Cs2SnBrI5 (space group I4mm) by r2SCAN → effective mass of electrons 0.28 m_0
Pb2TiSnO6 (space group Pmm2), -1% biaxial strain in the (001) plane by PBE → a 3.994 Å, unit-cell parameter b 7.923 Å, unit cell dimension c 4.423 Å, mass density 8.033 g/cm3, average distance from each atom to its closest neighbor 2.058 Å, shortest Sn–neighbor distance in the first coordination shell 2.014 Å
KLaWO4 (space group I4mm) by PBE → V/N 14.3 Å³ per atom
Au4NCl (space group I-4m2), at 16 GPa by PBEsol → V/N 16.0 Å³ per atom